{"compound": "Ru(0001) surface with a 1/4 ML p(2×2) oxygen adlayer in hcp hollow sites", "system": "Cl atom (bonded to Ru of the surface; one of 3 alike) of reacted SnCl4 (split into Cl3Sn (on O and Ru) and Cl (on Ru)), coverage 0.99 per nm²", "method": "r²SCAN ΔSCF on r²SCAN+rVV10 geometries", "remark": "its lab check passed, but had no case like this; other products may be lower", "Cl 2p3/2 core-level binding energy (CLBE, Fermi-level reference, aligned to one measured peak) [eV]": 197.92}
{"compound": "amorphous SiO2 after drying, with 1.4 free OH/nm² and exposed, strained Si centers", "system": "Cl atom (in Cl3Hf; bonded to Hf; one of 3 alike) of reacted HfCl4 (split into Cl3Hf (on O) and Cl (on Si)), coverage 0.69 per nm²", "method": "r²SCAN ΔSCF on r²SCAN+rVV10 geometries", "remark": "its lab check passed, but had no case like this; one small patch, and a learned potential made the glass; the surface is metastable, as it has a lower form; other products may be lower", "Cl 2p3/2 core-electron binding energy (CEBE) from the adsorbate-free substrate's vacuum level on a scale anchored to one measured line [eV]": 205.39}
{"compound": "Ir(111)-(2×2)-O (θ = 1/4, fcc sites)", "system": "Cl atom (bonded to Ir of the surface) of reacted SiMe3Cl (split into C3H9Si (on O) and Cl (on Ir)), coverage 0.98 per nm²", "method": "PBEsol ΔSCF on r²SCAN+rVV10 geometries", "remark": "its lab check passed, but had no case like this; other products may be lower", "Cl 2p3/2 core-level binding energy (CLBE, Fermi-level reference, aligned to one measured peak) [eV]": 197.21}
{"compound": "bare Rh(111)", "system": "Cl atom (bonded to 3 Rh of the surface) of reacted ClF3 (split into Cl (on Rh) and 3 × F (on Rh)), coverage 1.01 per nm²", "method": "PBEsol ΔSCF on r²SCAN+rVV10 geometries", "remark": "its lab check passed, but had no case like this; other products may be lower", "Cl 2p3/2 core-level binding energy (CLBE, Fermi-level reference, aligned to one measured peak) [eV]": 198.72}
{"compound": "am-HfO2 with a surface OH concentration of 6.7 per nm²", "system": "Cl atom (bonded to Si; accepting an H bond from O; one of 3 alike) of intact adsorbed SiCl4, coverage 0.84 per nm²", "method": "HSE06 ΔSCF on r²SCAN+rVV10 geometries", "remark": "its lab check passed, but had no case like this; one small patch, and a learned potential made the glass; at best metastable, as a reacted form is lower", "Cl 2p3/2 core-electron binding energy (CEBE) from the adsorbate-free substrate's vacuum level on a scale anchored to one measured line [eV]": 202.93}
{"compound": "clean Si(100)-p(2×2) surface with asymmetric dimers", "system": "Cl atom (bonded to Si of the surface; one of 2 alike) of reacted SOCl2 (split into OS (on Si) and 2 × Cl (on Si)), coverage 0.85 per nm²", "method": "r²SCAN ΔSCF on r²SCAN+rVV10 geometries", "remark": "its lab check passed, but had no case like this; other products may be lower", "Cl 2p3/2 core-electron binding energy (CEBE) from the adsorbate-free substrate's vacuum level on a scale anchored to one measured line [eV]": 203.94}
{"compound": "bare RuAl (110) substrate", "system": "Cl atom (in Cl3MoO; bonded to Mo) of reacted MoOCl4 (split into Cl3MoO (on Al and Ru) and Cl (on Al and Ru)), coverage 1.00 per nm²", "method": "r²SCAN ΔSCF on r²SCAN+rVV10 geometries", "remark": "its lab check passed, but had no case like this; other products may be lower", "Cl 2p3/2 core-level binding energy (CLBE, Fermi-level reference, aligned to one measured peak) [eV]": 197.96}
{"compound": "bare InP (110) substrate", "system": "Cl atom (bonded to P of the surface) of reacted Cl2 (split into Cl (on In) and Cl (on P)), coverage 0.68 per nm²", "method": "HSE06 ΔSCF on r²SCAN+rVV10 geometries", "remark": "its lab check passed, but had no case like this; other products may be lower", "Cl 2p3/2 core-electron binding energy (CEBE) from the adsorbate-free substrate's vacuum level on a scale anchored to one measured line [eV]": 204.28}
{"compound": "bare NiAl (110) substrate", "system": "Cl atom (bonded to Ni and 2 Al of the surface) of reacted PCl3 (split into P (on Al and Ni) and 3 × Cl (on Al and Ni)), coverage 1.08 per nm²", "method": "r²SCAN ΔSCF on r²SCAN+rVV10 geometries", "remark": "its lab check passed, but had no case like this; other products may be lower", "Cl 2p3/2 core-level binding energy (CLBE, Fermi-level reference, aligned to one measured peak) [eV]": 198.84}
{"compound": "bare (001) surface of C54-TiSi2", "system": "Cl atom (bonded to Si; Cl-Si 2.09 Å) of intact adsorbed Si2Cl6, coverage 0.64 per nm²", "method": "r²SCAN ΔSCF on r²SCAN+rVV10 geometries", "remark": "its lab check passed, but had no case like this; the thin slab distorts; the surface is metastable, as it has a lower form; partly dissociated, with a bond stretched by over 18%; at best metastable, as a reacted form is lower; a bond of the surface opens", "Cl 2p3/2 core-level binding energy (CLBE, Fermi-level reference, aligned to one measured peak) [eV]": 199.12}
{"compound": "β-Si3N4(0001) with 6.0 NH2 and 6.0 NH per nm²", "system": "Cl atom (bonded to Si; one of 2 alike) of intact adsorbed SiCl2, coverage 0.67 per nm²", "method": "PBEsol ΔSCF on r²SCAN+rVV10 geometries", "remark": "its lab check passed, but had no case like this; at best metastable, as a reacted form is lower", "Cl 2p3/2 core-electron binding energy (CEBE) from the adsorbate-free substrate's vacuum level on a scale anchored to one measured line [eV]": 202.68}
{"compound": "bare Mo(110)", "system": "Cl atom (bonded to 3 Mo of the surface; one of 2 alike) of reacted SiH2Cl2 (split into SiH2 (on Mo) and 2 × Cl (on Mo)), coverage 0.89 per nm²", "method": "r²SCAN ΔSCF on r²SCAN+rVV10 geometries", "remark": "its lab check passed, but had no case like this; other products may be lower", "Cl 2p3/2 core-level binding energy (CLBE, Fermi-level reference, aligned to one measured peak) [eV]": 199.34}
{"compound": "hydroxylated wurtzite ZnO(0001), with 5.6 bridging OH per nm²", "system": "Cl atom (in Cl3Si; bonded to Si; one of 3 alike) of reacted SiCl4 (split into Cl3Si (on O) and Cl (on Zn)), coverage 0.92 per nm²", "method": "HSE06 ΔSCF on r²SCAN+rVV10 geometries", "remark": "its lab check passed, but had no case like this; the slab has an unscreened polarization field; the slab's own field lowers the top's lines by roughly 0.2 eV against the substrate's; other products may be lower", "Cl 2p3/2 core-electron binding energy (CEBE) from the adsorbate-free substrate's vacuum level on a scale anchored to one measured line [eV]": 203.59}
{"compound": "hydroxylated α-Al2O3(0001), with 15.3 bridging OH per nm²", "system": "Cl atom (in ClHSi; bonded to Si) of the adsorbed product of the step O-H* + O-SiHCl2* → (O)2SiHCl* + HCl (earlier: SiHCl3 binds at O-H and loses Cl as HCl), coverage 0.73 per nm²", "method": "r²SCAN ΔSCF on r²SCAN+rVV10 geometries", "remark": "its lab check passed, but had no case like this; the product may have lower forms", "Cl 2p3/2 core-electron binding energy (CEBE) from the adsorbate-free substrate's vacuum level on a scale anchored to one measured line [eV]": 203.53}
{"compound": "clean Co(0001) surface", "system": "Cl atom (bonded to Mo, and to 3 Co of the surface; one of 2 alike) of intact adsorbed MoCl5, coverage 1.19 per nm²", "method": "PBEsol ΔSCF on r²SCAN+rVV10 geometries", "remark": "its lab check passed, but had no case like this; at best metastable, as a reacted form is lower", "Cl 2p3/2 core-level binding energy (CLBE, Fermi-level reference, aligned to one measured peak) [eV]": 199.02}
{"compound": "bare GaAs (110) substrate", "system": "Cl atom (bonded to Ga of the surface) of reacted SiH2Cl2 (split into ClH2Si (on As) and Cl (on Ga)), coverage 0.74 per nm²", "method": "r²SCAN ΔSCF on r²SCAN+rVV10 geometries", "remark": "its lab check passed, but had no case like this; other products may be lower", "Cl 2p3/2 core-electron binding energy (CEBE) from the adsorbate-free substrate's vacuum level on a scale anchored to one measured line [eV]": 202.89}